Task: estimate the RPBE ΔSCF on r2SCAN+rVV10 geometries result for a C atom (in CH3; bonded to 3 H, and to 3 Cu of the surface) of the adsorbed product of the step Pt(MeCp)Me3 → Pt(MeCp)Me2* + Me* on bare Cu(111) slab (θ = 1.14 nm⁻²) (remark: its lab check passed, but had no case like this; the product may have lower forms).
Answer: core-level C 1s binding energy (from the Fermi level, calibrated to one measured line) 283.87 eV

Task: estimate the HSE06 ΔSCF on r2SCAN+rVV10 geometries result for a C atom (bonded to O and W; C-O 1.21 Å, C-W 1.95 Å; one of 2 alike) of intact adsorbed W(CO)6 on pristine AlN(101̄0) (θ = 1.08 nm⁻²) (remark: its lab check passed, but had no case like this; at best metastable, as a reacted form is lower; a bond of the surface opens; less sure, as electrons probably drifted into a level that the hole pulls down).
Answer: core-level C 1s binding energy (from the vacuum level of the adsorbate-free surface, calibrated to one measured line) 290.97 eV

Task: estimate the r2SCAN ΔSCF on r2SCAN+rVV10 geometries result for a C atom (in a molecule with no bond to the surface; bonded to 2 H, N and C; C-N 1.46 Å, C-C 1.53 Å; one of 5 alike) of intact adsorbed Ta(NtBu)(NEt2)3 on β-Si₃N₄ (0001) facet functionalized with NH₂ at 6.0/nm² and NH at 6.0/nm² (θ = 0.67 nm⁻²) (remark: its lab check passed, but had no case like this).
Answer: core-level C 1s binding energy (from the vacuum level of the adsorbate-free surface, calibrated to one measured line) 290.25 eV

Q: What does PBEsol ΔSCF on r2SCAN+rVV10 geometries give for a C atom (in C11H24N3Zr; bonded to H, 2 C and Zr; one of 5 alike) of reacted ZrCp(NMe2)3 (turned into C11H24N3Zr (with H from the slab, on O)) on Al₂O₃ (amorphous, 7.2 surface OH per nm²) (θ = 0.45 nm⁻²) (remark: its lab check passed, but had no case like this; one small patch, and a learned potential made the glass; the surface is metastable, as it has a lower form; other products may be lower)?
A: The core-level C 1s binding energy (from the vacuum level of the adsorbate-free surface, calibrated to one measured line) is 290.37 eV.

Q: What does PBEsol ΔSCF on r2SCAN+rVV10 geometries give for a C atom (in a molecule with no bond to the surface; bonded to 3 H and C; one of 2 alike) of intact adsorbed acetone on Si(100)-(2×1), with one OH and one H on each dimer, and every OH on the same side of the row (coverage 0.85 per nm²) (remark: the surface is metastable, as it has a lower form; at best metastable, as a reacted form is lower)?
A: The core-level C 1s binding energy (from the vacuum level of the adsorbate-free surface, calibrated to one measured line) is 290.80 eV.

Q: What does HSE06 ΔSCF on r2SCAN+rVV10 geometries give for a C atom (in C8H17FeN2; bonded to 3 H and C; C-C 1.50 Å) of the adsorbed product of the step O-H* + Fe(iPr-amd)2 → O-Fe(iPr-amd)* + HiPr-amd (iPr-amd = N,N'-diisopropylacetamidinato) on α-cristobalite SiO₂(101) slab with single (Q3) silanols at a coverage of 4.9 nm⁻² (θ = 0.61 nm⁻²) (remark: its lab check passed, but had no case like this; the product may have lower forms; less sure, as electrons probably drifted into a level that the hole pulls down)?
A: The core-level C 1s binding energy (from the vacuum level of the adsorbate-free surface, calibrated to one measured line) is 290.83 eV.

Task: estimate the r2SCAN ΔSCF on r2SCAN+rVV10 geometries result for a C atom (bonded to O and 2 C; one of 3 alike) of intact adsorbed Ru(acac)3 on bare Ru(0001) (coverage 0.63 per nm²) (remark: its lab check passed, but had no case like this; partly dissociated, with a bond stretched by over 18%).
Answer: core-level C 1s binding energy (from the Fermi level, calibrated to one measured line) 285.99 eV

Task: estimate the PBEsol ΔSCF on r2SCAN+rVV10 geometries result for a C atom (bonded to 3 H and C; one of 2 alike) of intact adsorbed iPrOH on bare GaAs(110) (coverage 0.74 per nm²) (remark: its lab check passed, but had no case like this).
Answer: core-level C 1s binding energy (from the vacuum level of the adsorbate-free surface, calibrated to one measured line) 290.18 eV

Task: estimate the PBEsol ΔSCF on r2SCAN+rVV10 geometries result for a C atom (in C4H10Al; bonded to 2 H, C and Al; one of 2 alike) of the adsorbed product of the step O-H* + AlEt3 → O-AlEt2* + C2H6 on hydroxylated (0001) slab of hexagonal La₂O₃ (OH coverage: 10.0 nm⁻²) (θ = 0.83 nm⁻²) (remark: its lab check passed, but had no case like this; one of several forms of this termination; the surface is metastable, as it has a lower form; the product may have lower forms; a little less sure, as it converged slowly).
Answer: core-level C 1s binding energy (from the vacuum level of the adsorbate-free surface, calibrated to one measured line) 287.50 eV

Task: estimate the PBEsol ΔSCF on r2SCAN+rVV10 geometries result for a C atom (in C2H5; bonded to 2 H and C, and to Ga of the surface; one of 2 alike) of reacted AlEt3 (split into C2H5Al (on Ga and N) and 2 × C2H5 (on Ga)) on pristine GaN(101̄0) (θ = 1.01 nm⁻²) (remark: its lab check passed, but had no case like this; other products may be lower).
Answer: core-level C 1s binding energy (from the vacuum level of the adsorbate-free surface, calibrated to one measured line) 288.74 eV

Task: estimate the PBEsol ΔSCF on r2SCAN+rVV10 geometries result for a C atom (in C2H5Zn; bonded to 3 H and C) of reacted ZnEt2 (split into C2H5Zn (on C and Si) and C2H5 (on Si)) on non-passivated (112̄0) surface of 4H-SiC (θ = 0.93 nm⁻²) (remark: its lab check passed, but had no case like this; other products may be lower).
Answer: core-level C 1s binding energy (from the vacuum level of the adsorbate-free surface, calibrated to one measured line) 290.19 eV and core-level C 1s binding-energy shift (relative to the substrate's own line) 2.09 eV

Q: What does PBEsol ΔSCF on r2SCAN+rVV10 geometries give for a C atom (in CH2O; bonded to 2 H and O, and to Pt of the surface) of the adsorbed product of the step OMe* → H2C=O* + H* (earlier: OMe is adsorbed alone) on bare Pt(111) slab (θ = 0.94 nm⁻²) (remark: the program warned about the relaxation's electronic state; the product may have lower forms)?
A: The core-level C 1s binding energy (from the Fermi level, calibrated to one measured line) is 284.63 eV.